We ran ωB97M-V/SMD//B3LYP-D4 with no outer waters on FeCl₃(OH)(H₂O)⁻ (aq) (trigonal bipyramidal, sextet) and found that its WBI_min(Fe–Cl) is 0.46, its max. WBI(Fe–Cl) is 0.47, its Fe-OH bond order (Wiberg) is 0.58 and its Fe–O(water) Wiberg bond order is 0.10.